Compound & Symmetry & System & Functional & Remark & Result \\
\hline
Ga$_{2}$Ag$_{2}$Ca$_{2}$Ba & R$\bar{3}$m & - & vdW-DF & doubtful: it relaxed to a cell whose proportions differ from the given one's by over 8% & density of states within about 0.2 eV of the Fermi energy 0.940 states/eV per atom \\
SnTe$_{2}$ & P6$_{3}$mc & -2% biaxial strain in the (0001) plane & r²SCAN-L & - & density of states within about 0.2 eV of the Fermi energy 0.376 states/eV per atom \\
Al$_{3}$Te$_{2}$ & R$\bar{3}$m & - & BEEF-vdW & - & density of states within about 0.2 eV of the Fermi energy 0.316 states/eV per atom \\
MoVTi$_{3}$N$_{5}$ & R3m & - & AM05 & - & density of states within about 0.2 eV of the Fermi energy 0.518 states/eV per atom \\
NiCoGeSi & Pm & - & PBEsol & - & density of states within about 0.2 eV of the Fermi energy 0.349 states/eV per atom \\
Ag$_{4}$SeF$_{2}$ & P2/m & - & r2SCAN & - & density of states within about 0.2 eV of the Fermi energy 0.130 states/eV per atom; energy per atom referenced to the I4/mmm structure -70.00 meV/atom \\
Ir3PtAg & R3m & at 2.5 GPa & r2SCAN & - & density of states within about 0.2 eV of the Fermi energy 1.099 states/eV per atom \\
InRh$_{2}$V$_{2}$ & I4/mmm & - & HSE06 & - & density of states within about 0.2 eV of the Fermi energy 0.428 states/eV per atom \\